vdW-DF-cx predicts that CdCsLiO$_2$ (No. 156) has an electron band mass of 0.29 mₑ.
r2SCAN meta-GGA predicts that RbKBr2F2 (Cmcm) has an ε(0) of 8.
DFT (PBEsol) gives LaPdSi (No. 109) an average DOS within approximately ±0.2 eV of the Fermi level of 0.620 states/eV per atom.
PET-OMat-S+D3(BJ) (machine-learned potential) gives Al$_6$As$_5$Sb (No. 156) (+3% biaxial strain in the (0001) plane, other dimensions held) a strain energy of 20.87 meV per atom and a mean in-plane stress (negative in compression) of 4.396 GPa.